Computed values

* a-Al2O3 with an OH site density of 7.2 sites/nm², reaction [C2H3O2]* + MoF6 → F* + [C2H3O2]MoF5* at a full inhibitor layer of acetic acid (bound by AcOH + OH* → C2H3O2* + H2O; 5.4 per nm²), less one molecule per cell,, in-plane cell area 1.11 nm², pressure of the gas 10 Pa: transition-state theory on HSE06-D3(BJ)//r2SCAN+rVV10 (remark: not checked against measurements; from a constrained structure, not a true saddle; one patch of a glass that a learned potential made; the reference layer relaxed to a lower form; the slab has a lower form; with estimated vibrations) decadic logarithm of the rate coefficient in s⁻¹ for reaction out of the adsorbed state at 400 °C 4.4
* methylated a-SiO2 slab modeling SiOCH, bearing 2.8 Si-CH3 groups and 1.4 OH groups per nm², reaction O-H* + AlHMe2 → O-AlHMe* + CH4 (AlHMe2 = hydridodimethylaluminium), in-plane cell area 1.45 nm², pressure of the gas 10 Pa: transition-state theory on HSE06-D3(BJ)//r2SCAN+rVV10 (remark: r2SCAN+rVV10 missed its lab check on sticking probabilities; one patch of a glass that a learned potential made; the slab may have a lower form; with estimated vibrations) decadic logarithm of the rate coefficient in s⁻¹ for reaction out of the adsorbed state at 250 °C 8.3
* amorphous HfO2 with 6.7 OH per nm², reaction O-H* + HfCp(NMe2)3 → O-Hf(C5H5)(NMe2)2* + HNMe2 (HfCp(NMe2)3 = (cyclopentadienyl)tris(dimethylamido)hafnium) at a full inhibitor layer of butyltrihydroxysilane (bound by Si(nBu)(OH)3 + OH* → SiC4H11O3* + H2O; 4.2 per nm²), less one molecule per cell,, 1.19 nm² cell, gas at 10 Pa: transition-state theory on HSE06-D3(BJ)//r2SCAN+rVV10 (remark: not checked against measurements; a lower path may exist; from a constrained structure, not a true saddle; one patch of a glass that a learned potential made; the reference layer relaxed to a lower form; with estimated vibrations) decadic logarithm of the rate coefficient in s⁻¹ for reaction out of the adsorbed state at 250 °C -36.9
* amorphous Si3N4 film surface with NH2 and NH site densities of 4.3 and 4.3 nm⁻², respectively, reaction N-H* + WCl5 → N-WCl4* + HCl at a full inhibitor layer of acetic acid (bound by AcOH + NH2* → C2H3O2* + NH3; 4.3 per nm²), in-plane cell area 1.16 nm², pressure of the gas 10 Pa: transition-state theory on optB88-vdW//r2SCAN+rVV10 (remark: not checked against measurements; its edge-sharing tetrahedra may be unusually reactive; one patch of a glass that a learned potential made; the slab has a lower form; with estimated vibrations) decadic logarithm of the rate coefficient in s⁻¹ for reaction out of the adsorbed state at 400 °C -0.8
* bare Mo(110), reaction Mo(CO)6 → Mo(CO)6* (between the inhibitors) at a full inhibitor layer of trimethylamine (bound by NMe3 → C3H8N* + ½ H2; 3.3 per nm²), 1.54 nm² cell, gas at 10 Pa: transition-state theory on optB88-vdW//r2SCAN+rVV10 (remark: not checked against measurements; from a constrained structure, not a true saddle; the top may be a constrained point on the way into the layer; with estimated vibrations) decadic logarithm of the rate coefficient in s⁻¹ for reaction out of the adsorbed state at 250 °C 6.6
* pristine W(110), reaction [C8H20NSi]* + HfCp(NMe2)3 → NMe2* + [C8H20NSi]Hf(C5H5)(NMe2)2* (HfCp(NMe2)3 = (cyclopentadienyl)tris(dimethylamido)hafnium) at a full inhibitor layer of butyl(dimethylamino)dimethylsilane (bound by SiMe2(nBu)(NMe2) → SiC8H20N* + ½ H2; 2.0 per nm²), less one molecule per cell,, in-plane cell area 1.48 nm², pressure of the gas 10 Pa: transition-state theory on optB88-vdW//r2SCAN+rVV10 (remark: not checked against measurements; with estimated vibrations) decadic logarithm of the rate coefficient in s⁻¹ for reaction out of the adsorbed state at 250 °C -13.2
* bare Ru(0001), reaction HfCp(NMe2)3 → Hf(C5H5)(NMe2)2* + NMe2* (HfCp(NMe2)3 = (cyclopentadienyl)tris(dimethylamido)hafnium) at a full inhibitor layer of acetic acid (bound by AcOH → C2H3O2* + ½ H2; 7.6 per nm²), 1.57 nm² cell, gas at 10 Pa: transition-state theory on rev-vdW-DF2//r2SCAN+rVV10 (remark: not checked against measurements; a structure isn't fully relaxed; a surface atom is drawn up, over an unknown barrier; from a constrained structure, not a true saddle; with estimated vibrations) decadic logarithm of the rate coefficient in s⁻¹ for reaction out of the adsorbed state at 250 °C -62.3
* bare TiN(100), reaction Ru(EtCp)(dmpd) → Ru(EtCp)* + dmpd* (Ru(EtCp)(dmpd) = (2,4-dimethylpentadienyl)(ethylcyclopentadienyl)ruthenium) at a full inhibitor layer of 3-hexyne (bound by hexyne → C6H9* + ½ H2; 2.8 per nm²), 1.78 nm² cell, gas at 10 Pa: transition-state theory on rev-vdW-DF2//r2SCAN+rVV10 (remark: not checked against measurements; from a constrained structure, not a true saddle; with estimated vibrations) decadic logarithm of the rate coefficient in s⁻¹ for reaction out of the adsorbed state at 250 °C -38.8
* hydroxylated m-ZrO2(-111) slab carrying 4.5 bridging OH per nm², reaction [C4H9O]* + Ru(tmm)(CO)3 → [C4H9O]Ru(tmm)(CO)2* + CO (Ru(tmm)(CO)3 = tricarbonyl(trimethylenemethane)ruthenium) at a full inhibitor layer of butanal (bound by butanal + H* → C4H9O*; 3.0 per nm²), less one molecule per cell,, in-plane cell area 1.33 nm², pressure of the gas 10 Pa: transition-state theory on HSE06-D3(BJ)//r2SCAN+rVV10 (remark: not checked against measurements; an unconfirmed saddle; with estimated vibrations) decadic logarithm of the rate coefficient in s⁻¹ for reaction out of the adsorbed state at 250 °C -7.4